Simulation summary

Formula	Space group	System	Theory	Remark	Result
BeSnSb2	-	(110) slab, ~11 Å thick, indexed on the ordered crystal's axes	HISS	-	IP 5.0 eV
Pd7Ag2	P-31m	(11-20) surface, 9.6 Å film	r2SCAN	-	surface energy γ 1.6 J/m²
BaSrSn2Se4	P2/m	Ag substituting for Sn (site 1 of 2), 1 in 8	PBEsol	doubtful: the moment doesn't fit the electron count, so bands are partly filled on this k-mesh	total spin magnetic moment of the cell 0.584 μB; largest local spin magnetic moment μ_spin 0.041 μB
monoclinic BaCaAg2Zn2	C2/m	Sr_Ca, substitution level 1/4	r2SCAN	-	substitution energy E_sub 0.2 eV
hexagonal Ta3TiCu3	P-6m2	-	r2SCAN	-	density of states within about 0.4 eV of the Fermi energy 0.878 states/eV per atom; VRH shear modulus G 85.01 GPa; isotropic Young's modulus in the Voigt–Reuss–Hill (VRH) scheme 220.9 GPa; mixing enthalpy with respect to P6/mmm Ta4Cu3 and P6/mmm Ti4Cu3 6.274 meV per atom; Poisson's ratio (Voigt–Reuss–Hill average) 0.299; polycrystalline P-wave velocity 4.906 km/s
tetragonal HfPd14Ag	P4/mmm	V_Pd× (site 1 of 5), cell size N_atoms = 32	PBEsol	-	density of states within about 0.4 eV of the Fermi energy 1.079 states/eV per atom
hexagonal Fr3OI	P6_3/mmc	(10-10)-oriented surface, 7.0 Å thick film	HSE06	-	theoretical E_g (direct) 2.398 eV
rocksalt cadmium telluride	-	-	rMS-RPBEl	-	density of states within about 0.4 eV of the Fermi energy 0.493 states/eV per atom
tetragonal Na5BrI4	I4/mmm	-	LDA	-	hole conductivity effective mass (directional harmonic mean) 0.961 mₑ
BaO	F-43m	-	r2SCAN	-	volume per atom 26 Å³/atom
Ni3Sn4	R-3m	-	PBEsol	-	density of states within about 0.2 eV of the Fermi energy 0.379 states/eV per atom
Y2RhSi2	C2/m	Pt substituting for Rh, 1 in 6	PET-OMAD-S (machine-learned potential)	-	substitution energy E_sub -0.3 eV